First-principles data

SiO2 on Si3N4, added Cl atom (bonded to 2 Si at 2.13 to 2.19 Å with an angle of 102°; 1.9 Å into the amorphous SiO2 from the interface) at an N vacancy with added Cl (charge 0; 1.9 Å into the amorphous SiO2 from the interface) in a stack; HSE06 (remark: one small model of the interface; atoms move off their sites); IAO partial charge on Cl in the ground state -0.09 e